Simulation summary

Formula & Space group & System & experiment & Theory & Remark & Result \\
\hline
orthorhombic AlNbO$_4$ & Pbcn & Cl$_{\mathrm{O}}$ center (next to 1 Al and 2 Nb), 1/32 substitution & - & r2SCAN & - & ΔE$_{sub}$ 4.50 eV \\
monoclinic Al$_3$Ga$_3$As$_4$Sb$_2$ & Cm & - & - & PBE & - & V/N 25.7 Å³/atom \\
TiGaCl6 & R3 & sheet, 2 layers & - & rVV10 & - & average nearest-neighbor distance ⟨d$_{NN}$⟩ 2.419 Å; thickness d from the bottommost to the topmost atom 8.501 Å; average interlayer spacing 5.751 Å \\
V2B3 & Cmcm & - & - & TPSS & - & DOS near E$_F$ (about ±0.4 eV) 0.388 states/eV per atom \\
InGaAl₂Sb₄ & Cm & Te atom occupying a Sb lattice site (next to 3 Al and 1 In), x_Te = 12.5% & - & r2SCAN & - & length of lattice vector a 14.68 Å; b-axis length 4.494 Å; unit cell dimension c 7.708 Å; average bond length at the dopant site (4 nearest neighbors) 2.837 Å; ΔV/V (per-atom volumes) 1.985 % \\
silver subfluoride (Ag2F) & P-3m1 & Na substituting for Ag, 5.56% Na & - & r²SCAN+D3(BJ) & doubtful: the k-mesh, or the interpolation on it, may be too coarse & DOS near E$_F$ (about ±0.4 eV) 0.106 states/eV per atom \\
Ta3CN2 & Ama2 & (010) surface, 13.5 Å film & - & PBEsol & - & work function φ 4.70 eV \\
CdO & P42/mnm & (100) surface, 6.1 Å film & bulk CdO (Fm-3m): optical gap = 2.5 eV & PBE+D3 & - & theoretical bandgap energy 0.64 eV \\